Calculated properties

Compound, Space group, System, Functional, Surface energy σ [J m-2]
rhombohedral AsCdPSn, #160, "(11-20) facet, 6.4 Å film", PET-OMAD-S (machine-learned potential), 0.49
tetragonal AsNb, #109, "(110) facet, 8.5 Å film", SevenNet-0 (machine-learned potential), 1.32